Computed values

We ran HSE06 on niobium substituting for arsenic in monoclinic arsenic triselenide [P21/c] (4e site, 3-fold Se coordination, ⟨d⟩ = 2.43 Å) and found that its r_min(Nb–Se), charge state q = -1 is 2.44 Å, its distance of the Nb atom from the lattice site, charge -1 is 0.78 Å, its r_min(Nb–Se), charge state q = -2 is 2.35 Å and its distance of the Nb atom from the lattice site, charge -2 is 1.31 Å. When an interface-adjacent O interstitial in the Al2O3/GaN(0001) heterostructure (0.0 Å into the GaN from interface 2, the N face, (000-1), of GaN against Al2O3, bonded to 3 Ga at charge +2, bonded to 3 Al at charge -2) is calculated with HSE06 (remark: one site in one model; a metastable level; includes a wider rearrangement of the stack; the defect moves or rebonds away from this site; its depth differs with its charge; this method missed its lab check; includes rebonding), the position of the vertical +1 → 0 level above the top of the valence band of GaN is 3.31 eV, the relaxation energy after the vertical transition from charge +1 to 0 is 2.36 eV, the position of the vertical 0 → +1 level above the top of the valence band of GaN is -0.14 eV, the relaxation energy after the vertical transition from charge 0 to +1 is 1.10 eV and the ΔQ between the relaxed geometries of charge states +1 and 0 is 22.0 amu^½ Å. When an O atom (bonded to 1 In, 2 Ga and 1 Zn at 1.83 to 2.42 Å) in amorphous indium gallium zinc oxide with an atomic ratio of In:Ga:Zn = 2:3:1 (quenched sample no. 7, free of defects) is calculated with LAK on r2SCAN geometries (remark: such values missed their lab check; a learned potential made the glass), the ¹⁷O NMR quadrupolar coupling parameter C_Q is 3.98 MHz. We ran r²SCAN on an O atom (bonded to 1 Ga and 3 Zn; 2.79 Å from the defect) at an O vacancy holding one H (charge -1; as H on metal; the missing O was bonded to 2 Ga and 1 Zn; nearest metals Ga at 1.4 Å, Ga at 1.6 Å, Zn at 1.7 Å, Zn at 3.2 Å and Zn at 3.3 Å) in amorphous gallium zinc oxide with an atomic Ga:Zn ratio of 1:5 (remark: not checked against measurements; a learned potential made the glass; it may ionize in a larger cell; metals trap two of the electrons, and in HSE06 such forms are almost never as stable as charge +1; without the cell's charged background, about 0.2 eV higher per unit of positive charge; with the core hole its sign may differ) and found that its O 1s BE shift (initial state only) vs. mean O BE of the defect-free film is -0.17 eV and its defect-induced initial-state shift in the O 1s binding energy of the same atom is -0.22 eV.